Calculated properties

Formula & Case & Theory & Electronic density of states near the Fermi level (within about 0.2 eV) [states/eV per atom] & Spin polarization around the Fermi energy [%] & Largest on-site spin moment [μB] \\
\hline
FePt$_2$Au intermetallic & (11$\bar{2}$0) slab, about 8 Å thick & DFT (LDA) & 0.784 & -36.91 & 3.129 \\